DFT results

| formula | space group | case | method | calculated electronic band gap [eV] |
|---|---|---|---|---|
| 2H-vanadium(IV) selenide | - | atomically thin sheet, 3 layers | PBEsol+DMFT | 0.00 |
| W6Ni7 (10-11) surface | R-3m | 8.0 Å film | r2SCAN+rVV10 | 0.00 |
| LaZr8 (001) surface | I4/mmm | 4.5 Å film | r2SCAN | 0.00 |
| ZnSnPSb | Cc | - | PBEsol | 0.19 |
| BaAg2HfSe4 | I222 | - | r2SCAN | 1.14 |
| Hf3MnN (110) surface | Cmcm | 6.2 Å film | HISS | 0.00 |
| KPrO2 | R-3m | - | PBEsol+SOC | 0.00 |
| ordered In0.5Ga0.5Te | P-3m1 | atomically thin sheet, 1 layer | HISS | 2.33 |
| FePd2Cu (100) surface | I4/mmm | 7.8 Å film | HISS | 0.00 |
| Ba3In2Bi4 | - | film, in (010) orientation,, about 7 Å thick (on the ordered crystal's own axes), with Ga for the outermost In | HSE06 | 0.57 |
| calcium dioxide (CaO2) | C2/c | (010) surface, 7.1 Å film | WC | 2.65 |
| Sc3PdO | - | film, in (100) orientation,, about 9 Å thick (on the ordered crystal's own axes), with Bi for the outermost Sc | HSE06 | 0.00 |